Calculations on Cd substituting for Cu in BaCuBiSe3 in P-1 (1 in 6) with HSE06 (remark: doubtful: it includes the strain energy of another functional's geometry) yield a ΔE_sub of 0.76 eV.